ML ZrS2/Mg(10-10) / r2SCAN+rVV10 with HSE06 band edges (remark: this method failed a lab check: a barrier's change between two contacts, against spectra) / Schottky barrier to the conduction band: 0.337 eV / Schottky barrier to the valence band: 1.649 eV
SrTi0.5Zr0.5O3/SrTi0.75Sn0.25O3 on SrTiO3(001) / a dielectric-dependent hybrid + SOC / valence band offset of the first layer with respect to the second layer: -0.172 eV / calculated energy gap of the first layer: 4.705 eV / calculated energy gap of the second layer: 3.813 eV
Sn(100) on top of TiSi2(001) (C49 structure) / r2SCAN+rVV10 / work of separation (WoS): 1.42 J/m² / min(W_sep, 2γ_metal): 1.19 J/m² / equilibrium contact angle: 0 deg / interfacial separation: 2.20 Å
Pt(001) on top of KCl(001) (rock salt structure) / r2SCAN+rVV10 (remark: this method failed a lab check: a work of adhesion's change between two substrates) / work of separation (WoS): 0.57 J/m² / min(W_sep, 2γ_metal): 0.57 J/m² / equilibrium contact angle: 141 deg
Sb substituting for Si at the type-A CoSi2(111)/Si(111) interface, 1.95×10¹⁴ per cm² / r²SCAN (remark: the contact is strongly strained; an idealized interface; this method failed its lab check) / energy of segregation from the silicon interior to the interface: -0.45 eV / E_seg (relative to bulk CoSi2): -0.73 eV / partition energy ΔE_part (CoSi2 − Si): 0.28 eV
crystalline IrRu electrode on a-ZrO2 / r²SCAN (remark: a learned potential made the glass) / work function of the separated electrode: 5.312 eV / rigid work of separation: 1.420 J/m²
B in place of Si at the interface of Er3Si5(0001) on Si(111), 1.3×10¹⁴ per cm² / r²SCAN (remark: another sort of site lies lower; the reference site may not be converged; an idealized interface; this method failed its lab check) / energy of segregation from the silicon interior to the interface: -0.50 eV / E_seg (relative to bulk Er3Si5): 0.05 eV / partition energy ΔE_part (Er3Si5 − Si): -0.55 eV
α-Ga2O3(0001) with a PdH overlayer / r2SCAN with HSE06 band edges (remark: this method failed its lab check) / Schottky barrier to the conduction band: 1.92 eV / Schottky barrier to the valence band: 2.70 eV
Pn-3m SiC2N4(110) on Pnma Ca3SiO(100) / r2SCAN+rVV10 with HSE06 band edges / valence band offset of the film with respect to the substrate: -3.06 eV / conduction band offset of the film with respect to the substrate: 1.95 eV
In(101) on top of MgO(110) (rock salt structure) / r2SCAN+rVV10 / interfacial separation: 2.45 Å
orthorhombic perovskite YScO3(001) on a face-centered cubic Ag(110) substrate / r2SCAN+rVV10 (remark: this method missed its lab check) / out-of-plane static εr of the film: 24.0
cubic AlSb(110)/t-ZrO2(100) / r2SCAN+rVV10 with HSE06 band edges / valence band offset of the film with respect to the substrate: 4.41 eV / conduction band offset of the film with respect to the substrate: 0.28 eV